{"formula": "ordered AgBr0.75Cl0.25", "sg": "P-43m, #215", "xc": "r2SCAN meta-GGA", "CBM effective mass [m_e]": 0.26}
{"formula": "ordered Ga0.25Al0.75As0.75Sb0.25", "sg": "Cm, #8", "xc": "DFT (PBEsol)", "CBM effective mass [m_e]": 0.29}
{"formula": "ordered Mg0.8Cd0.2S", "sg": "I-4m2, #119", "xc": "DFT (PBEsol)", "CBM effective mass [m_e]": 0.25}
{"formula": "ordered Bi2S1.5Se1.5", "sg": "Pm, #6", "xc": "r²SCAN+rVV10", "CBM effective mass [m_e]": 0.56}
{"formula": "ordered NaTa0.5Nb0.5O3", "sg": "P4/mmm, #123", "xc": "DFT (PBEsol)", "remark": "doubtful", "CBM effective mass [m_e]": 0.39}
{"formula": "ordered CsBr0.5Cl0.5", "sg": "Fm-3m, #225", "xc": "DFT (PBEsol)", "CBM effective mass [m_e]": 0.31}
{"formula": "ScAlTaVO8", "sg": "I-4, #82", "xc": "DFT (PBEsol)", "CBM effective mass [m_e]": 1.08}
{"formula": "LaSi2NbO8", "sg": "I-4m2, #119", "xc": "DFT-LDA", "remark": "doubtful", "CBM effective mass [m_e]": 3.59}
{"formula": "Ca12N4AsP3", "sg": "Pm, #6", "xc": "DFT (PBE)", "CBM effective mass [m_e]": 0.46}
{"formula": "ordered K0.5Na0.5Al0.5Ga0.5Te2", "sg": "I222, #23", "xc": "r2SCAN meta-GGA", "CBM effective mass [m_e]": 0.31}
{"formula": "ordered In0.5Ga0.5Se", "sg": "Cm, #8", "case": "ultrathin sheet, 3 ML", "xc": "PBE+D3(BJ)", "CBM effective mass [m_e]": 0.14}
{"formula": "ordered In0.6Ga0.2Al0.2P", "sg": "R3m, #160", "xc": "DFT (PBEsol)", "CBM effective mass [m_e]": 0.10}
{"formula": "ordered GeTe0.5Se0.5", "sg": "Pmc21, #26", "case": "ultrathin sheet, 1L", "xc": "vdW-DF-cx", "remark": "doubtful", "CBM effective mass [m_e]": 0.11}
{"formula": "ordered Sn0.5Ge0.5S0.5Se1.5", "sg": "Cm, #8", "case": "ultrathin sheet, 1L", "xc": "PBE+D3(BJ)", "CBM effective mass [m_e]": 0.37}
{"formula": "ε-molybdic oxide", "case": "ultrathin sheet, 3 ML", "xc": "rVV10", "CBM effective mass [m_e]": 0.67}
{"formula": "ordered Hf0.25Ti0.75O2", "sg": "Amm2, #38", "xc": "r2SCAN meta-GGA", "remark": "doubtful", "CBM effective mass [m_e]": 1.65}
{"formula": "Li2HCl", "sg": "R-3m, #166", "xc": "PW91", "CBM effective mass [m_e]": 0.47}
{"formula": "ordered Cs0.5Rb0.5SrCl3", "sg": "Amm2, #38", "xc": "PBE+D3(BJ)", "CBM effective mass [m_e]": 0.42}
{"formula": "ordered Hf0.8Zr0.2Se2", "sg": "C2/m, #12", "xc": "DFT-LDA", "remark": "doubtful", "CBM effective mass [m_e]": 0.45}
{"formula": "K6InAs3", "sg": "P21/m, #11", "xc": "DFT (PBE)", "remark": "doubtful: the gap is so narrow that the bands may be inverted", "CBM effective mass [m_e]": 0.12}
{"formula": "ordered GeS0.5Se0.5", "sg": "P21/m, #11", "case": "ultrathin sheet, 2 ML", "xc": "WC", "CBM effective mass [m_e]": 0.23}
{"formula": "LaCu2InO4", "sg": "C2/m, #12", "xc": "r2SCAN meta-GGA", "CBM effective mass [m_e]": 0.53}
{"formula": "ordered YSc0.5In0.5N2", "sg": "C2/m, #12", "xc": "DFT (PBE)", "CBM effective mass [m_e]": 0.34}
{"formula": "SnSSe", "sg": "P3m1, #156", "case": "ultrathin sheet, 4 ML", "xc": "DFT-LDA", "CBM effective mass [m_e]": 0.35}
{"formula": "ordered In0.75Ga0.25Se", "sg": "Pm, #6", "case": "ultrathin sheet, 2 ML", "xc": "PBE+D3", "CBM effective mass [m_e]": 0.15}
{"formula": "TiMoN2O2", "sg": "C2/m, #12", "xc": "DFT (PBEsol)", "CBM effective mass [m_e]": 0.88}
{"formula": "ordered HfSi0.5Ge0.5O4", "sg": "Cmmm, #65", "xc": "r2SCAN meta-GGA", "CBM effective mass [m_e]": 0.44}
{"formula": "magnesium titanium trioxide (MgTiO3)", "sg": "C2/m, #12", "xc": "DFT (PBE)", "remark": "doubtful", "CBM effective mass [m_e]": 5.03}
{"formula": "Cd2ZnCl6", "sg": "C2/m", "xc": "GLLB-SC", "CBM effective mass [m_e]": 0.44}
{"formula": "ScLa2FeO6", "sg": "R-3, #148", "xc": "DFT (PBEsol)", "remark": "not the ground state; doubtful", "CBM effective mass [m_e]": 1.66}
{"formula": "InAlO3", "sg": "R32, #155", "xc": "WC", "CBM effective mass [m_e]": 0.26}
{"formula": "NaBiZrTiO6", "sg": "Cm", "xc": "revPBE", "remark": "doubtful", "CBM effective mass [m_e]": 2.64}